hybrid DFT (HSE06) run on TiIn6CdNa8S16 [P2/m] finished: magnetization M = 0.00 μB per atom
DFT (r2SCAN) run on Cu2Sr3O4 [C2/c] finished: magnetization M = 0.00 μB per atom
DFT (r2SCAN) run on Fe3La2CaC6 [Amm2] finished: magnetization M = 0.00 μB per atom
r2SCAN+rVV10 run on PtMn2Te [I4/mmm] finished: magnetization M = 0.00 μB per atom
r2SCAN+rVV10 run on Ti2AuZnSb3 [P63mc] finished: magnetization M = 0.00 μB per atom
DFT (r2SCAN) run on Ge2TeO6 [P-31m] finished: magnetization M = 0.00 μB per atom
r2SCAN+U run on Tc4Cr2NaO5F13 [C2] finished: magnetization M = 0.00 μB per atom
DFT (r2SCAN) run on MgAlPO4F2 [Pna21] finished: magnetization M = 0.00 μB per atom
hybrid DFT (HSE06) run on rubidium monouranate (Rb2UO4) [I4/mmm] finished: magnetization M = 0.00 μB per atom
DFT (r2SCAN) run on AuBiCeSrO6 [Pm] finished: magnetization M = 0.00 μB per atom
DFT (r2SCAN) run on AlCo2W3 [P4/mmm] (remark: the magnetic order is undecided) finished: magnetization M = 0.31 μB per atom
r2SCAN+rVV10 run on ZrRhCoTe6 [P21/m] (remark: the magnetic order is undecided) finished: magnetization M = 0.05 μB per atom
DFT (r2SCAN) run on Zr2TiO6 [P21/c] finished: magnetization M = 0.00 μB per atom
r2SCAN+rVV10 run on AcAs [Pm-3m] finished: magnetization M = 0.00 μB per atom
DFT (r2SCAN) run on HfZn2O4 [R-3m] finished: magnetization M = 0.00 μB per atom
DFT (r2SCAN) run on silver metaantimonate (AgSbO3) [C2/m] finished: magnetization M = 0.00 μB per atom